Calculated properties

Calculations on MnCo4Al5 (space group P4/mmm) with r2SCAN meta-GGA (remark: doubtful) yield a polycrystalline transverse sound velocity of 4.188 km s⁻¹ and a Debye temperature from elastic wave velocities of 607.0 K.

With PET-OMat-S (machine-learned potential), we obtain for monoclinic ordered ZrPtSi0.25Ge0.75 (space group Pm, no. 6) a polycrystalline transverse sound velocity of 2.625 km s⁻¹ and a Debye temperature from elastic wave velocities of 338.3 K.

With DFT (PBEsol), we obtain for orthorhombic Al1 Ca2 Si1 (space group Amm2, no. 38) a polycrystalline transverse sound velocity of 3.889 km s⁻¹ and a Debye temperature from elastic wave velocities of 436.2 K.

Calculations on monoclinic ordered Ba0.75Sr0.25PtTe (space group C2/m, no. 12) with PET-MAD-S 1.6+D3(BJ) (machine-learned potential) yield a polycrystalline transverse sound velocity of 1.821 km s⁻¹ and a Debye temperature from elastic wave velocities of 199.3 K.

Calculations on rhombohedral ordered Cd0.25Hg0.75Se0.75S0.25 (space group R3m, no. 160) with Stillinger-Weber (force field) yield a polycrystalline transverse sound velocity of 1.753 km s⁻¹ and a Debye temperature from elastic wave velocities of 194.1 K.

With PET-OMAD-S (machine-learned potential), we obtain for orthorhombic Nb2 Sc1 Ta6 (space group Immm, no. 71) a polycrystalline transverse sound velocity of 1.192 km s⁻¹ and a Debye temperature from elastic wave velocities of 153.9 K.

With MACE-MPA-0 (machine-learned potential), we obtain for monoclinic Ag2 Co1 O6 Te1 Zn1 (space group C2, no. 5) a polycrystalline transverse sound velocity of 1.926 km s⁻¹ and a Debye temperature from elastic wave velocities of 263.1 K.

Calculations on rhombohedral Pt2 Ta3 V3 (space group R32, no. 155) with MACE-MPA-0 (machine-learned potential) yield a polycrystalline transverse sound velocity of 2.666 km s⁻¹ and a Debye temperature from elastic wave velocities of 353.6 K.

With DFT (PBEsol), we obtain for monoclinic O5 S1 Sr2 (space group C2, no. 5) a polycrystalline transverse sound velocity of 1.769 km s⁻¹ and a Debye temperature from elastic wave velocities of 240.9 K.

With DFT (PBEsol), we obtain for triclinic C16N8H48Br3Cl (space group P1, no. 1) a polycrystalline transverse sound velocity of 1.809 km s⁻¹ and a Debye temperature from elastic wave velocities of 288.9 K.

Calculations on Sr3SeTeS (space group C2/m) with PET-OMAD-S (machine-learned potential) yield a polycrystalline transverse sound velocity of 2.419 km s⁻¹ and a Debye temperature from elastic wave velocities of 255.1 K.

Calculations on tetragonal Ca1 Nb1 Ru3 Ta1 (space group I4/mmm, no. 139) with r2SCAN meta-GGA yield a polycrystalline transverse sound velocity of 2.834 km s⁻¹ and a Debye temperature from elastic wave velocities of 363.5 K.

Calculations on monoclinic Co1 Cu10 Ni3 (space group C2, no. 5) with EAM (force field) yield a polycrystalline transverse sound velocity of 2.620 km s⁻¹ and a Debye temperature from elastic wave velocities of 384.9 K.

With r2SCAN meta-GGA, we obtain for tetragonal Au2 C1 N1 Rh2 Sr4 (space group I4/mmm, no. 139) a polycrystalline transverse sound velocity of 2.200 km s⁻¹ and a Debye temperature from elastic wave velocities of 259.2 K.

With DFT (PBEsol), we obtain for monoclinic Ca2 In1 La1 S2 Se2 (space group P2/m, no. 10) a polycrystalline transverse sound velocity of 2.329 km s⁻¹ and a Debye temperature from elastic wave velocities of 261.3 K.

Calculations on monoclinic Ge4 Lu3 Sc1 (space group Cm, no. 8) with r2SCAN meta-GGA yield a polycrystalline transverse sound velocity of 2.652 km s⁻¹ and a Debye temperature from elastic wave velocities of 319.5 K.

With PET-OMat-S (machine-learned potential), we obtain for orthorhombic Cr1 Mo3 W5 (space group Imm2, no. 44) a polycrystalline transverse sound velocity of 2.917 km s⁻¹ and a Debye temperature from elastic wave velocities of 388.4 K.

Calculations on orthorhombic Ag1 Mg2 Pd3 Zn2 (space group Fmmm, no. 69) with PET-OMat-S (machine-learned potential) yield a polycrystalline transverse sound velocity of 2.189 km s⁻¹ and a Debye temperature from elastic wave velocities of 292.6 K.

Calculations on LiMgRh2Zn2 (space group P1) with PET-MAD-S 1.6 (machine-learned potential) yield a polycrystalline transverse sound velocity of 2.478 km s⁻¹ and a Debye temperature from elastic wave velocities of 344.0 K.

Calculations on monoclinic ordered Zn0.125Cd0.125Hg0.75S0.5Te0.25Se0.25 (space group Cm, no. 8) with Stillinger-Weber (force field) yield a polycrystalline transverse sound velocity of 1.718 km s⁻¹ and a Debye temperature from elastic wave velocities of 191.1 K.

With MACE-MPA-0 (machine-learned potential), we obtain for triclinic Fe1 La2 Mg1 S1 Se5 (space group P1, no. 1) a polycrystalline transverse sound velocity of 1.515 km s⁻¹ and a Debye temperature from elastic wave velocities of 175.9 K.

With DFT (PBEsol), we obtain for orthorhombic Mo1 Ta1 W2 (space group Imm2, no. 44) a polycrystalline transverse sound velocity of 2.769 km s⁻¹ and a Debye temperature from elastic wave velocities of 365.6 K.

Calculations on orthorhombic ordered Sr0.5Ca0.5Se1.5S0.5 (space group Aem2, no. 39) with r2SCAN meta-GGA yield a polycrystalline transverse sound velocity of 2.598 km s⁻¹ and a Debye temperature from elastic wave velocities of 292.6 K.

Calculations on monoclinic ordered Al2Se2.5S0.5 (space group Cm, no. 8) with PET-MAD-S 1.6 (machine-learned potential) yield a polycrystalline transverse sound velocity of 2.476 km s⁻¹ and a Debye temperature from elastic wave velocities of 279.9 K.